First-principles data

Within DFT (PBEsol), the Pd-Co-Pt-In compound PdCo$_{2}$PtIn$_{2}$ in P3m1 is found to have a theoretical E$_{gap}$ of 0.00 eV.

the Ir-Ru compound Ir$_{5}$Ru$_{7}$ in P3m1 was studied in SevenNet-0 (machine-learned potential), where its formation enthalpy equals 0.01 eV atom⁻¹.

Within DFT (PBEsol), Co$_{2}$PtSiGe in Amm2 (under an applied pressure of 4 GPa) is found to have a mean atomic volume of 13.5 Å³/atom.

Within r²SCAN+rVV10, CTe$_{2}$ in R$\bar{3}$c is found to have a mean atomic volume of 33.8 Å³/atom.